First-principles data

| Compound | Space group | Theory | Remark | Result | measured |
|---|---|---|---|---|---|
| Mo3SnTe8 | Pmm2, #25 | DFT (LDA) | - | electronic DOS in a window of about ±0.4 eV centered on the Fermi energy 0.377 states/eV per atom | - |
| silver sulfide | P21/m, #11 | PBE+D3 | doubtful: it relaxed to a cell whose proportions differ from the given one's by over 8% | E − E(Cmcm) 0.51 meV atom⁻¹ | - |
| iron | Fm-3m, #225 | SevenNet-l3i5 (machine-learned potential) | - | K0 123 GPa | Fe (Im-3m): bulk modulus 160 GPa (approximate) |
| ordered Pt2Ge0.75Si0.25 | P-6m2, #187 | DFT-PBEsol | - | formation energy from the elements -0.3 eV atom⁻¹ | - |